First-principles data

| formula | space group | case | method | remark | result | measured |
|---|---|---|---|---|---|---|
| surface step CH3C(CH3)N* + O* → CH3C(CH2)N* + OH* on the (321) face of molybdenum | - | - | r2SCAN+rVV10//rev-vdW-DF2 | not checked against measurements | reaction energy with each species adsorbed separately -0.03 eV | - |
| amorphous In-Zn-O with In:Zn = 1:1 | - | O atom (bonded to 2 In and 1 Zn; 3.49 Å from the defect) at interstitial H (charge -1; as a hydroxyl; nearest metals In at 2.6 Å, In at 2.7 Å, In at 2.7 Å, Zn at 2.9 Å and Zn at 3.1 Å) | LAK on r2SCAN geometries | such values missed their lab check; a learned potential made the glass; metals trap two of the electrons, and in HSE06 such forms are almost never as stable as charge +1; includes a lasting rearrangement of the glass; the sign means little, as η is near 1 | oxygen-17 quadrupolar coupling C_Q -5.48 MHz | - |
| the gas-phase reaction Ge(iPr)Cl3 → GeHCl3 + propene | - | - | PBE0-D3(BJ) | not checked against measurements | enthalpy of activation at 298 K (one step) 351.1 kJ/mol; single-step entropy of activation, ΔS‡, at 298 K and 1 bar -4 J/(mol K) | - |
| wurtzite GaN | - | Cr_Ga, charge 0, spin 3/2, about C1 symmetry, nucleus: Ga with 4 N at 1.94 to 1.96 Å, 3.16 Å from the atom with the most spin | r2SCAN on HSE06 geometries | - | nuclear quadrupole coupling constant (NQCC) of gallium-69 4.89 MHz; ∫(ρ↑ − ρ↓) dV over the atom's Voronoi cell 0.006 electrons | - |
| clean Cu(111) | - | As atom (bonded to 3 Cu of the surface) of reacted AsCl3 (split into As (on Cu) and 3 × Cl (on Cu)), at a coverage of 1.14/nm² | RPBE ΔSCF on r2SCAN+rVV10 geometries | not checked against measurements; other products may be lower | As 3d5/2 BE shift from As with 3 bonded Cl neighbors in AsCl3 vapor (WF of the adsorbate-free surface added) -6.51 eV | - |
| otherwise H-covered Si(001)-2×1, with its top layer of Ge | - | band of the antisymmetric B-H stretch of BH2 bonded to two Ge (one mode per cell) at the reacting site after the step B2H6(g) → BH3* + BH3(g) (at the two atoms of one dimer (bare Ge and bare Ge)), 2.4 nm² surface cell | r2SCAN+rVV10 | the product may have lower forms | harmonic frequency 2629 cm-1; anharmonic vibrational frequency in the Morse approximation 2527 cm-1; ν̃_harm with H replaced by ²H 1970 cm-1 | - |
| gas-phase ligand-exchange reaction HfF4 + SiH2Cl2 → HfClF3 + SiH2ClF | - | - | transition-state theory with Eckart tunneling on PW6B95-D3(BJ)//ωB97X-D3(BJ) | not checked against measurements | log10 of the bimolecular rate constant in cm³/(molecule·s) at 100 °C (high-pressure limit) -18.1; log10 of the bimolecular rate constant in cm³/(molecule·s) at 200 °C (high-pressure limit) -17.3; log10 of the bimolecular rate constant in cm³/(molecule·s) at 300 °C (high-pressure limit) -16.7; log10 of the bimolecular rate constant in cm³/(molecule·s) at 400 °C (high-pressure limit) -16.3 | - |
| clean Co(0001) | - | reaction [C2H5O]* + HfCl4 → Cl* + [C2H5O]HfCl3 at a full inhibitor layer of ethanol (bound by EtOH → C2H5O* + ½ H2; 5.4 per nm²), less one molecule per cell,, surface cell area 1.47 nm², p = 10 Pa | transition-state theory on r2SCAN+rVV10 | not checked against measurements; from a constrained structure, not a true saddle; the reference layer relaxed to a lower form; the top may be a constrained point on the way into the layer; with estimated vibrations | Arrhenius activation energy referenced to the adsorbed state at 250 °C 0.34 eV; log10(A / s⁻¹) for the reaction from the adsorbed state at 250 °C 13.6; log10 of the first-order rate constant for reaction of the adsorbed species, in s⁻¹, at 250 °C 10.4; log10 of the reaction probability per impingement at T = 250 °C -3.7 | - |
| surface reaction CH3CH(ad) → CH3(ad) + CH(ad) on Si-terminated TiSi2(021) (C49 phase, axis order a < c < b) | - | - | harmonic transition-state theory on r2SCAN+rVV10//rev-vdW-DF2 | the same calculation in rev-vdW-DF2 missed its lab check on barriers | log10 of the forward rate coefficient in s⁻¹ at 200 °C -5.5; log10 of the forward rate coefficient in s⁻¹ at 300 °C -2.2; log10 of the forward rate coefficient in s⁻¹ at 400 °C 0.2; log10 of the reverse rate coefficient in s⁻¹ per surface site at 300 °C, for unit coverages of the reacting species -12.2 | - |
| gas-phase protolysis WOCl4 + (CH3)3CNH2 → WO((CH3)3CNH)Cl3 + HCl | - | - | PBE0-D3(BJ)//ωB97X-D3(BJ) | the same calculation in ωB97M-V missed its lab check on transition metals' reaction enthalpies | Δ_rH(298 K) -17.3 kJ/mol | - |
| PdAl | P2_13 | antisite disorder, chemical long-range order 0.75 on a scale from 0 for random to 1 for ordered | DFT-PBEsol | - | closest Al···Al contact 2.55 Å; shortest Al–Pd distance 2.39 Å; closest Pd···Pd contact 2.64 Å | - |
| Si(001)-(2×1):H | - | reaction SnCl2(g) + H* → SnHCl2* (insertion in a surface bond) at a surface Ge atom next to Si, cell area 2.36 nm² | transition-state theory on rev-vdW-DF2//r2SCAN+rVV10 | not checked against measurements | base-10 logarithm of the forward reaction rate constant (s⁻¹) from the adsorbed complex at 800 °C 6.2; base-10 logarithm of the forward reaction rate constant (s⁻¹) from the adsorbed complex at 1000 °C 7.3 | - |
| beta-Ga2O3 | - | Tc substitutional on Ga, minimum-energy configuration at every charge state | DD-r2SCAN | not checked against measurements | transition level ε(+2/+1) measured from the VBM 1.23 eV; pressure derivative of the (+2/+1) level position above the valence-band maximum 3 meV/GPa; pressure coefficient of E_C − ε(+2/+1) 42 meV/GPa | - |
| H3O⁺-assisted hydrolysis of Si(OH)3–OSiH3 (a cluster mimicking SiO2) at the Si–O bond in water | - | 1 M etchant, 3 more waters treated explicitly, associative channel | DLPNO-CCSD(T)/CBS//B3LYP-D4 plus ωB97M-V/SMD solvation | this method missed its lab check; probably too high, as the hydronium must stay beside the bond | relative Gibbs energy of the pre-reactive complex (25 °C, separated reactants as zero) 29.2 kJ/mol; Gibbs free energy of the first transition state (Si-O bond formation and H transfer) relative to the separated reactants at 25 °C 89.0 kJ/mol; ΔG(INT) vs. separated reactants (adduct, 25 °C) 86.3 kJ/mol; Gibbs free energy of TS2 (Si–O bond cleavage with H transfer) relative to the separated reactants at 25 °C 91.8 kJ/mol; G(product complex) − G(separated reactants) at 25 °C 51.7 kJ/mol | - |
| methylated amorphous SiO2 (a model of SiOCH), with 2.8 Si-CH3 and 1.4 OH per nm² | - | reaction O-H* + Ru(cymene)(chd) → O-Ru(chd)(cymene·H)* (Ru(cymene)(chd) = (1,3-cyclohexadiene)(p-cymene)ruthenium) at a full inhibitor layer of acetic acid (bound by AcOH + OH* → C2H3O2* + H2O; 0.7 per nm²), 1.45 nm² cell | r2SCAN+rVV10 | an unconfirmed saddle; one patch of a glass that a learned potential made; the slab may have a lower form | Bader atomic charge of the O atom taking part in the reaction, at the transition state -1.42 e; Bader atomic charge of the H atom taking part in the reaction, at the transition state 0.35 e; Bader atomic charge of the Ru atom taking part in the reaction, at the transition state 0.76 e; Bader atomic charge of the C atom taking part in the reaction, at the transition state -0.14 e | - |
| amorphous form of InGaZnO4 | - | O atom (bonded to 1 Ga and 3 Zn at 1.86 to 2.03 Å), pristine, quenched model 7 | r2SCAN with semicore states | such values missed their lab check; a learned potential made the glass | oxygen-17 quadrupolar coupling C_Q -2.75 MHz | - |
| hydroxylated m-HfO2(-111) with terminal and bridging OH coverages of 2.3 and 2.3 nm⁻² | - | Hf atom (in C4H12HfN2; bonded to 2 N, and to 4 O of the surface) of the adsorbed product of the step O-H* + O-Hf(NMe2)3* → (O)2Hf(NMe2)2* + HNMe2 (earlier: Hf(NMe2)4 binds at O-H and loses NMe2 as HNMe2), at a coverage of 0.76/nm² | HSE06 ΔSCF on r2SCAN+rVV10 geometries | not checked against measurements; the product may have lower forms; less sure for a transition metal in a compound | Hf 4f7/2 core-level binding energy shift relative to hafnium bonded to 4 nitrogen atoms in gas-phase tetrakis(dimethylamido)hafnium 0.12 eV | - |
| Pca2₁ Hf0.5Zr0.5O2 with 6.25% Y on cation sites, compensated by vacancies on 1.56% of O sites | - | (001) thin film, in-plane biaxial strain -2%, one Hf15Zr15Y2O63 quasirandom supercell, homogeneous ferroelectric switching with the path passing through the tetragonal polymorph | DFT (LDA) | the same calculation in r2SCAN+rVV10 missed its lab check; real films switch at far lower fields | intrinsic E_c from the steepest slope of the path (forward) 8.6 MV/cm; intrinsic coercive field from the maximum slope of the switching path, backward 7.8 MV/cm | - |
| 4H-SiC | - | H_i–Ge_Si center, 4H polytype, charge 0, spin 1/2, on the quasi-cubic site of Si, about Cs symmetry, nucleus: Si with 4 C at 1.88 to 1.89 Å, 3.95 Å from the atom with the most spin | hybrid DFT (HSE06) | this charge is never the stable one | ∫(ρ↑ − ρ↓) dV over the atom's Voronoi cell 0.018 electrons; local s-channel spin population (PAW-sphere projection) 0.003 electrons; site-projected net spin of p character (PAW sphere) 0.010 electrons; d contribution to the site's PAW-sphere spin magnetisation 0.001 electrons | - |
| Ni(CH3N(CH2)CH2CH(CH3)O)(dmap) adsorbed on Ni-terminated δ-Ni2Si(100) (axes b < a < c) | - | dmap: 1-dimethylamino-2-propoxide | r2SCAN+rVV10//rev-vdW-DF2 | the same calculation in rev-vdW-DF2 missed its lab check | ΔE_f (vs. Ni(s), CH4(g), NH3(g), H2O(g), H2(g)) 7.58 eV | - |
| elementary step Ti(C2H5)I3(ads) + H(ads) → TiI3(ads) + C2H6(ads) on the Al-terminated (110) surface of Al3Ti | - | - | harmonic transition-state theory on r2SCAN+rVV10//rev-vdW-DF2 | the same calculation in rev-vdW-DF2 missed its lab check on barriers; may include the slab's own magnetism | log10 of the forward rate constant in s⁻¹ at 200 °C, per site at unit coverages 2.8; log10 of the forward rate constant in s⁻¹ at 300 °C, per site at unit coverages 4.8; log10 of the forward rate constant in s⁻¹ at 400 °C, per site at unit coverages 6.1 | - |
| gas-phase reaction Ru(dmpd)2 → Ru(CH3C(CH2)CHC(CH2)CH2) + CH3C(CH2)CH2C(CH2)CH3 | - | dmpd: 2,4-dimethylpentadienyl | ωB97M(2)//PBE0-D3(BJ) | not checked against measurements; far from the other functionals | Δ_rH(298 K) 454.8 kJ/mol | - |
| surface step CH3CCH2* + O* → CH3CCH* + OH* on the (110) face of tungsten | - | - | r2SCAN+rVV10//rev-vdW-DF2 | the same calculation in rev-vdW-DF2 missed its lab check; a lower path, on which other bonds change too, may exist | activation energy E_a (reference: reactants adsorbed separately) 1.44 eV | - |
| amorphous Si3N4 film surface with NH2 and NH site densities of 4.3 and 4.3 nm⁻², respectively | - | WF6 adsorbed on a full inhibitor layer of acetic acid (bound by AcOH + NH2* → C2H3O2* + NH3; 4.3 per nm²), surface cell area 1.16 nm², p = 10 Pa | transition-state theory on HSE06-D3(BJ)//r2SCAN+rVV10 | not checked against measurements; one patch of a glass that a learned potential made; the slab has a lower form; with estimated vibrations | log₁₀ of the equilibrium fractional surface coverage of the undissociated molecule at 400 °C, reactions excluded -8.7 | - |
| gaseous Mn(MeCp)(CO)2 | - | name: dicarbonyl(methylcyclopentadienyl)manganese | B2GP-PLYP-D3(BJ)//ωB97X-D3(BJ) | not checked against measurements; spin-contaminated; an electronic state is unsure | vertical detachment energy (VDE) of the anion 1.59 eV | - |
| zinc-blende CdTe | - | Cu_Cd | hybrid DFT (HSE06) | spin-orbit coupling matters here, and is left out; less sure for a partly filled d or f shell; this method missed its lab check | transition level ε(0/−1) measured from the VBM 0.25 eV; transition level ε(0/−1) measured down from the CBM 1.33 eV | CdTe (F-43m): defect level above the valence band = 147 meV (for Cu, acceptor), defect level above the valence band = 147 meV (for Cu, substitutional acceptor, photoluminescence) |
| c-BN | - | Li_i, in the q = +1 charge state | hybrid DFT (HSE06) | - | d(Li–N) for the 4 closest N atoms 1.61 Å; harmonic lithium–nitrogen stretch constant for the 4 closest nitrogen atoms 15.6 eV/Å²; d(Li–B) for the 6 closest B atoms 1.89 Å; harmonic lithium–boron stretch constant for the 6 closest boron atoms 7.2 eV/Å² | - |
| an adlayer of atomic Ti on Al-terminated γ-TiAl(110) | - | 1.37 nm² cell | rev-vdW-DF2 | not checked against measurements | integral formation energy per adsorbate at 0.7 nm⁻², Ti(s) reference 0.58 eV; integral formation energy per adsorbate at 17.5 nm⁻², Ti(s) reference 0.12 eV; integral formation energy per adsorbate at 19.0 nm⁻², Ti(s) reference 0.14 eV | - |
| loss of one H atom from adsorbed SiH2F to the surface, forming SiHF* and H*, on Si-terminated CoSi2(111) | - | - | harmonic transition-state theory on RPBE//rev-vdW-DF2 | - | log10 of the forward rate coefficient in s⁻¹ at 200 °C 10.9; log10 of the forward rate coefficient in s⁻¹ at 300 °C 11.1; log10 of the forward rate coefficient in s⁻¹ at 400 °C 11.3; log10 of the reverse rate coefficient in s⁻¹ per surface site at 300 °C, for unit coverages of the reacting species 7.9 | - |
| La-doped wurtzite GaN with La on 33.3% of cation sites | - | (0001) growth plane, -3% biaxial strain, one quasi-random Ga32La16N48 simulation cell, free of domain walls | DFT (r2SCAN) | not checked against measurements; functionals disagree widely | stress-form piezoelectric constant (e33) -0.39 C/m2 | - |
| metathesis reaction MoCl4(g) + SiH3N(CH3)2(g) → Mo(N(CH3)2)Cl3(g) + SiH3Cl(g) | - | - | PW6B95-D3(BJ)//ωB97X-D3(BJ) | not checked against measurements | Δ_rH(298 K) -27.7 kJ/mol | - |
| formation of the PI⁺/O⁻ ion pair in electron collisions with free POI molecules | - | - | PBE0-D3(BJ)//ωB97X-D3(BJ) | not checked against measurements | 0 K thermochemical threshold energy 13.39 eV | - |